Simulation summary

r2SCAN+rVV10 predicts that the band of the antisymmetric C-H stretch of CH3 bonded to three Ru (2 modes per cell) at the reacting site after the step SiMe3* → SiMe2* + Me* (earlier: SiMe3(NMe2) dissociates at its bond to NMe2) on bare Ru(0001) (1.0 nm² cell) (remark: the product may have lower forms) has an avg. bond length (stretching bonds) of 1.115 Å and a Cartesian interatomic force constant along the bond of 25.0 eV/Å². rev-vdW-DF2 predicts that the band of the antisymmetric Ge-H stretch of GeH3 bonded to Si (one mode per cell) at the reacting site after the step Ge2H6(g) → GeH3* + GeH3* (at two bonded surface atoms (bare Si and bare Ge)) on otherwise hydrogen-covered silicon (110) face (A_cell = 1.3 nm²) (remark: the product may have lower forms) has an avg. bond length (stretching bonds) of 1.545 Å. r2SCAN+rVV10 gives the band of the antisymmetric C-H stretch of CH3 bonded to C (4 modes per cell) at the reacting site after the step O-SiMe3* + SiH2(NEt2)2 → O-SiH2(NEt2)* + SiMe3(NEt2) (earlier: SiMe3(NMe2) binds at O-H and loses NMe2 as HNMe2) on α-cristobalite SiO2(101) surface with 4.9 single silanol groups per nm² (A_cell = 1.6 nm²) (remark: the product may have lower forms) an avg. bond length (stretching bonds) of 1.093 Å and a Cartesian interatomic force constant along the bond of 29.9 eV/Å². rev-vdW-DF2 gives the band of the Hf-N stretch of NH bonded to three Hf (mixed with the bend of NH bonded to three Hf; the higher in wavenumber of 2 such; one mode per cell) at the reacting site after the step N-H* + HfCl4 → N-HfCl3* + HCl on amine-functionalized monoclinic HfO2(001) (3.8 bridging NH2 per nm², 3.8 bridging OH per nm²) (A_cell = 1.1 nm²) (remark: the product may have lower forms) an avg. bond length (stretching bonds) of 2.081 Å. rev-vdW-DF2 gives the band of the O-H stretch of hydrogen-bonded OH bonded to Si (one mode per cell) at the reacting site after the step O-SiH2(NEt2)* + H2O → O-SiH2(OH)* + HNEt2 (earlier: SiH2(NEt2)2 binds at O-H and loses NEt2 as HNEt2) on a-InGaZnO4 surface at a coverage of 6.9 OH/nm² (A_cell = 1.2 nm²) (remark: one small patch, and a learned potential made the glass; the product may have lower forms) an avg. bond length (stretching bonds) of 1.010 Å.